Task: estimate the transition-state theory on HSE06-D3(BJ)//r²SCAN+rVV10 result for the reaction O-H* + Ta(NMe2)5 → O-Ta(NMe2)4* + HNMe2 (Ta(NMe2)5 = pentakis(dimethylamido)tantalum) on SiOCH, modeled as methylated amorphous SiO<sub>2</sub> with 2.8 Si-CH<sub>3</sub> and 1.4 OH per nm² (supercell area 1.45 nm², p<sub>gas</sub> = 10 Pa) (remark: r2SCAN+rVV10 missed its lab check on sticking probabilities; one patch of a glass that a learned potential made; the slab may have a lower form).
Answer: log10(net TOF / s⁻¹) at 150 °C, without competing reactions 4.1, log10(net TOF / s⁻¹) at 250 °C, without competing reactions 4.1, log10(net TOF / s⁻¹) at 350 °C, without competing reactions 4.0 and log10(net TOF / s⁻¹) at 450 °C, without competing reactions 3.9

Q: What does transition-state theory on ωB97M-V//r²SCAN+rVV10 give for the reaction OH* + PhPO3H2 → C6H6O3P* + H2O (with further changes of bonds; PhPO3H2 = phenylphosphonic acid) on amorphous HfO2 with 6.7 OH per nm² (1.19 nm² cell, gas at 10 Pa) (remark: r2SCAN+rVV10 missed its lab check on sticking probabilities; one patch of a glass that a learned potential made; other bonds change too; with estimated vibrations)?
A: The log10(net TOF / s⁻¹) at 150 °C, without competing reactions is 4.3, the log10(net TOF / s⁻¹) at 250 °C, without competing reactions is 4.3, the log10(net TOF / s⁻¹) at 350 °C, without competing reactions is 4.2 and the log10(net TOF / s⁻¹) at 450 °C, without competing reactions is 4.2.